First-principles data

Crystal  System  Theory  Remark  Theoretical mean energy of the second-lowest Sb p level in the gap (above the valence band edge) [eV]  Theoretical bottom of the second-lowest Sb p level in the gap (above the valence band edge) [eV]  Theoretical top of the second-lowest Sb p level in the gap (above the valence band edge) [eV]  Filling of the second-lowest Sb p level in the gap [%]  Share on Sb of the second-lowest Sb p level in the gap [%]
hexagonal AlN (P63mc) with Sb substituting for 2.78% of the N atoms (1.3×10²¹ cm⁻³)  neutral dopants in a periodic supercell, undoped r2SCAN lattice parameters, without SOC  HSE06 on r2SCAN geometries  not checked against measurements  2.13  2.07  2.24  100  51